DFT results

ωB97M-V//r2SCAN+rVV10 predicts that an inhibitor layer of trimethoxy(phenyl)silane (bound by SiPh(OMe)3 + H* → SiC8H11O2* + CH4O) on amorphous HfO2 surface with an OH density of 6.7 nm⁻² (1.19 nm² periodic slab model) (remark: r2SCAN+rVV10 missed its lab check on layers' densities and losses; one patch of a glass that a learned potential made; sensitive to the site) has a ΔE_rxn per added molecule, 0 → 0.8 nm⁻² of -1.36 eV, a ΔE_rxn per added molecule, 0.8 → 1.7 nm⁻² of -1.13 eV, a ΔE_rxn per added molecule, 1.7 → 2.5 nm⁻² of -0.71 eV and a ΔE_rxn per added molecule, 2.5 → 3.3 nm⁻² of 0.45 eV.
r2SCAN+rVV10 gives an inhibitor layer of butanal (bound by butanal → C4H7O* + ½ H2) on clean W(110) (1.48 nm² periodic slab model) (remark: this method missed its lab check on layers' densities and losses) a ΔE_rxn per added molecule, 0 → 0.7 nm⁻² of -2.31 eV, a ΔE_rxn per added molecule, 0.7 → 1.3 nm⁻² of -2.36 eV, a ΔE_rxn per added molecule, 1.3 → 2 nm⁻² of -2.42 eV, a ΔE_rxn per added molecule, 2 → 2.7 nm⁻² of -2.13 eV, a ΔE_rxn per added molecule, 2.7 → 3.4 nm⁻² of -1.64 eV and a ΔE_rxn per added molecule, 3.4 → 4 nm⁻² of -1.79 eV.
rev-vdW-DF2//r2SCAN+rVV10 gives an inhibitor layer of 1,3-dimethylimidazol-2-ylidene (bound by IMe → C5H7N2* + ½ H2) on clean Ru(0001) (1.57 nm² periodic slab model) (remark: r2SCAN+rVV10 missed its lab check on layers' densities and losses; its electronic state is in doubt) a ΔE_rxn per added molecule, 3.8 → 4.4 nm⁻² of 1.14 eV.
BEEF-vdW on rev-vdW-DF2 geometries predicts that an ordered monolayer of the carboxylic acid C13H26O2 (R-COOH → RCOO* + ½ H2, R = dodecyl) on clean Cu(100) (remark: not checked against measurements; a small difference, which magnifies errors) has a ΔE_rxn per additional molecule for a coverage change from 3.94 to 4.51 nm⁻² (exothermic if negative) of -3.0 eV and a ΔE_rxn per additional molecule for a coverage change from 4.51 to 5.26 nm⁻² (exothermic if negative) of 0.2 eV.
HSE06-D3(BJ)//r2SCAN+rVV10 gives an inhibitor layer of iodoethane (bound by EtI + H* → C2H5* + HI) on amorphous Al2O3 with 7.2 OH per nm² (1.11 nm² cell) (remark: r2SCAN+rVV10 missed its lab check on layers' densities and losses; one patch of a glass that a learned potential made; the slab has a lower form) a ΔE_rxn per added molecule, 0 → 0.9 nm⁻² of 0.22 eV, a ΔE_rxn per added molecule, 0.9 → 1.8 nm⁻² of 0.33 eV, a ΔE_rxn per added molecule, 1.8 → 2.7 nm⁻² of 0.26 eV and a ΔE_rxn per added molecule, 2.7 → 3.6 nm⁻² of 0.32 eV.
optB88-vdW on rev-vdW-DF2 geometries gives an ordered monolayer of the thiol C12H26S (R-SH → RS* + H*, R = dodecyl, H* on a surface anion) on bare rutile SnO2(110) (remark: not checked against measurements; sensitive to the slab's thickness; a small difference, which magnifies errors) a ΔE_rxn per additional molecule for a coverage change from 2.33 to 3.11 nm⁻² (exothermic if negative) of -2.7 eV.
optB88-vdW on rev-vdW-DF2 geometries predicts that an ordered monolayer of the phosphonic acid C4H11O3P (R-PO(OH)2 → RPO3* + H2, R = butyl) on bare Co(0001) (remark: not checked against measurements; a small difference, which magnifies errors) has a ΔE_rxn per additional molecule for a coverage change from 3.17 to 3.81 nm⁻² (exothermic if negative) of 0.6 eV and a ΔE_rxn per additional molecule for a coverage change from 3.81 to 4.76 nm⁻² (exothermic if negative) of -4.2 eV.
RPBE//r2SCAN+rVV10 gives an inhibitor layer of butylphosphonic acid (bound by BuPO3H2 → BuPO3H2*) on TiN(111) with a full monolayer of O at the next-layer N lattice sites and 1/3 ML H bonded to O (1.62 nm² periodic slab model) (remark: r2SCAN+rVV10 missed its lab check on layers' densities and losses) a ΔE_rxn per added molecule, 0 → 0.6 nm⁻² of -0.20 eV, a ΔE_rxn per added molecule, 0.6 → 1.2 nm⁻² of -0.61 eV, a ΔE_rxn per added molecule, 1.2 → 1.8 nm⁻² of 0.30 eV, a ΔE_rxn per added molecule, 1.8 → 2.5 nm⁻² of -1.50 eV, a ΔE_rxn per added molecule, 2.5 → 3.1 nm⁻² of -0.25 eV and a ΔE_rxn per added molecule, 3.1 → 3.7 nm⁻² of -0.60 eV.
BEEF-vdW on rev-vdW-DF2 geometries predicts that an ordered monolayer of the silanetriol C11H26O3Si (O-H* + R-Si(OH)3 → O-Si(OH)2R* + H2O, R = undecyl) on (0001) plane of low quartz (α-SiO2) with a silanol number of 9.7 OH/nm² (all geminal) (remark: not checked against measurements; the silanes aren't cross-linked; a small difference, which magnifies errors; at one density or more, includes a rearrangement of the surface) has a ΔE_rxn per additional molecule for a coverage change from 3.25 to 4.87 nm⁻² (exothermic if negative) of -0.1 eV.
optB88-vdW on rev-vdW-DF2 geometries gives an ordered monolayer of the thiol C18H38S (R-SH → RS* + H*, R = octadecyl, H* on a surface anion) on clean monoclinic ZrO2(-111) (remark: not checked against measurements; a small difference, which magnifies errors; at one density or more, protons moved, so the layer isn't quite the equation's product) a ΔE_rxn per additional molecule for a coverage change from 2.25 to 4.51 nm⁻² (exothermic if negative) of -3.0 eV.
BEEF-vdW on rev-vdW-DF2 geometries predicts that an ordered monolayer of the phosphonic acid C6H6F9O3P (R-PO(OH)2 → RPO3H* + H*, R = 1H,1H,2H,2H-perfluorohexyl, H* on a surface anion) on bare Cu2O(111) (remark: not checked against measurements; a non-stoichiometric surface may be more stable; a small difference, which magnifies errors; at one density or more, includes a rearrangement of the surface; at one density or more, a proton has passed between the heads, so the equation gives their average form) has a ΔE_rxn per additional molecule for a coverage change from 2.15 to 3.23 nm⁻² (exothermic if negative) of -2.8 eV.
r2SCAN+rVV10 gives an inhibitor layer of imidazole (bound by imidazole → C3H3N2* + ½ H2) on bare Mo(110) (1.54 nm² cell) (remark: this method missed its lab check on layers' densities and losses) a ΔE_rxn per added molecule, 3.9 → 4.6 nm⁻² of -1.21 eV, a ΔE_rxn per added molecule, 4.6 → 5.2 nm⁻² of -1.24 eV, a ΔE_rxn per added molecule, 5.2 → 5.9 nm⁻² of -0.71 eV and a ΔE_rxn per added molecule, 5.9 → 6.5 nm⁻² of 0.24 eV.
r2SCAN+rVV10 on rev-vdW-DF2 geometries predicts that an ordered monolayer of the phosphonic acid C4H11O3P (R-PO(OH)2 → RPO3H* + ½ H2, R = butyl) on clean Ta(110) (remark: not checked against measurements; a small difference, which magnifies errors) has a ΔE_rxn per additional molecule for a coverage change from 3.72 to 4.35 nm⁻² (exothermic if negative) of -3.8 eV.
optB88-vdW//r2SCAN+rVV10 gives an inhibitor layer of butanethiol (bound by BuSH + OH* → C4H9S* + H2O) on native cobalt oxide, modelled as wurtzite CoO(0001) with 5.7 bridging OH/nm² (1.40 nm² periodic slab model) (remark: r2SCAN+rVV10 missed its lab check on layers' densities and losses; this method nearly closes the oxide's gap) a ΔE_rxn per added molecule, 0 → 0.7 nm⁻² of -1.01 eV, a ΔE_rxn per added molecule, 0.7 → 1.4 nm⁻² of -1.02 eV, a ΔE_rxn per added molecule, 1.4 → 2.1 nm⁻² of -1.06 eV, a ΔE_rxn per added molecule, 2.1 → 2.8 nm⁻² of -1.03 eV, a ΔE_rxn per added molecule, 2.8 → 3.6 nm⁻² of -0.50 eV and a ΔE_rxn per added molecule, 3.6 → 4.3 nm⁻² of -1.11 eV.
BEEF-vdW on rev-vdW-DF2 geometries gives an ordered monolayer of the phosphonic acid C10H6F17O3P (R-PO(OH)2 → RPO3H* + ½ H2, R = 1H,1H,2H,2H-perfluorodecyl) on clean Au(111) (remark: not checked against measurements; without the herringbone reconstruction; a small difference, which magnifies errors) a ΔE_rxn per additional molecule for a coverage change from 2.29 to 2.75 nm⁻² (exothermic if negative) of -1.2 eV and a ΔE_rxn per additional molecule for a coverage change from 2.75 to 3.43 nm⁻² (exothermic if negative) of -0.7 eV.
ωB97M-V//r2SCAN+rVV10 predicts that an inhibitor layer of trimethoxy(propyl)silane (bound by Si(nPr)(OMe)3 + H* → SiC5H13O2* + CH4O) on amorphous Ta2O5 with 4.7 OH per nm² (1.27 nm² cell) (remark: r2SCAN+rVV10 missed its lab check on layers' densities and losses; one patch of a glass that a learned potential made; the slab has a lower form) has a ΔE_rxn per added molecule, 0 → 0.8 nm⁻² of -1.37 eV, a ΔE_rxn per added molecule, 0.8 → 1.6 nm⁻² of -1.09 eV and a ΔE_rxn per added molecule, 1.6 → 2.4 nm⁻² of -0.78 eV.
r2SCAN+rVV10 on rev-vdW-DF2 geometries predicts that an ordered monolayer of the thiol C8H18S (R-SH → RS* + H*, R = octyl, H* on a surface anion) on clean monoclinic WO3(001) (remark: not checked against measurements; a small difference, which magnifies errors; at one density or more, protons moved, so the layer isn't quite the equation's product) has a ΔE_rxn per additional molecule for a coverage change from 1.84 to 3.69 nm⁻² (exothermic if negative) of -1.6 eV.
r2SCAN+rVV10 on rev-vdW-DF2 geometries gives an ordered monolayer of the thiol C4H10S (R-SH → RS* + H*, R = butyl, H* on a surface anion) on bare rutile TiO2(110) (remark: not checked against measurements; sensitive to the slab's thickness; a small difference, which magnifies errors; at one density or more, protons moved, so the layer isn't quite the equation's product) a ΔE_rxn per additional molecule for a coverage change from 2.61 to 3.49 nm⁻² (exothermic if negative) of -1.4 eV.